Computed values

Task: estimate the HSE result for Li at the Zn position in MgZn2N2 in P-3m1.
Answer: (0/-1) level relative to the valence band maximum 0.01 eV and (0/-1) level's depth below the conduction band minimum 1.44 eV

Q: What does r²SCAN give for a (111) slab of MgCu4In in F-43m (In-terminated, with Cu beneath)?
A: The E_vac − E_F is 4.46 eV.

Task: estimate the r²SCAN result for a neutral Ge vacancy in NiGe2 in Cmce (site 8e at 0.25 0.24 0.25, Ge-rich).
Answer: formation energy E_f 0.22 eV

Q: What does r2SCAN with HSE06 band edges give for N on O's site in Sn3GeO8 in Immm (site 4h at 0 0.2 0.5)?
A: The no. of unpaired electrons for defect charge +3 is 0.00, the no. of unpaired electrons for defect charge +2 is 1, the no. of unpaired electrons for defect charge +1 is 0.00, the no. of unpaired electrons for defect charge 0 is 1 and the no. of unpaired electrons for defect charge -1 is 0.00.

Task: estimate the r2SCAN with HSE06 band edges result for Li at the Be position in B3 BeSe (optimal growth conditions for forming the defect) (remark: further charges may be stable).
Answer: ΔE_f(q = 0) with the Fermi energy at the VBM 1.14 eV and ΔE_f(q = -1) with the Fermi energy at the VBM 1.89 eV

Q: What does r²SCAN give for hole self-trapping in Ag3BiO3 in I41?
A: The self-trapping energy E_ST is 0.11 eV, the level position above the VBM is 0.27 eV and the distortion energy E_dist is 0.16 eV.

Task: estimate the DD-RSH-CAM result for interstitial O in Ba5Pt2O9 in P321 (remark: further charges may be stable).
Answer: (0/-1) level relative to the valence band maximum 2.44 eV, (0/-1) level's depth below the conduction band minimum 2.60 eV, (-1/-2) level relative to the valence band maximum 2.64 eV and (-1/-2) level's depth below the conduction band minimum 2.41 eV

Q: What does HSE give for H in an interstitial position in CuPt2S4 in P2/m?
A: The (+1/0) level relative to the valence band maximum is 0.89 eV and the (+1/0) level's depth below the conduction band minimum is 0.01 eV.